We ran a collision-limit estimate on ωB97M(2)//PBE0-D3(BJ) on the gas-phase reaction CrF4 → CrF3 + F (remark: not checked against measurements) and found that its maximum possible log10 k∞ at 200 °C, k∞ in s⁻¹ is -24.7, its maximum possible log10 k∞ at 300 °C, k∞ in s⁻¹ is -17.4 and its maximum possible log10 k∞ at 400 °C, k∞ in s⁻¹ is -12.2.

When the gas-phase reaction TaCl4(NH2) → TaCl3(NH2) + Cl is calculated with a collision-limit estimate on PBE0-D3(BJ) (remark: not checked against measurements), the maximum possible log10 k∞ at 200 °C, k∞ in s⁻¹ is -23.8, the maximum possible log10 k∞ at 300 °C, k∞ in s⁻¹ is -16.6 and the maximum possible log10 k∞ at 400 °C, k∞ in s⁻¹ is -11.5.

When the gas-phase reaction GaMe2(CH2SiMe3) → GaMe2 + CH2SiMe3 is calculated with a collision-limit estimate on ωB97M(2)//PBE0-D3(BJ) (remark: not checked against measurements), the maximum possible log10 k∞ at 200 °C, k∞ in s⁻¹ is -16.8, the maximum possible log10 k∞ at 300 °C, k∞ in s⁻¹ is -10.4 and the maximum possible log10 k∞ at 400 °C, k∞ in s⁻¹ is -6.0.

We ran a collision-limit estimate on ωB97M(2)//PBE0-D3(BJ) on the gas-phase reaction NbCl4I → NbCl4 + I (remark: not checked against measurements) and found that its maximum possible log10 k∞ at 200 °C, k∞ in s⁻¹ is 0.6, its maximum possible log10 k∞ at 300 °C, k∞ in s⁻¹ is 3.4 and its maximum possible log10 k∞ at 400 °C, k∞ in s⁻¹ is 5.3.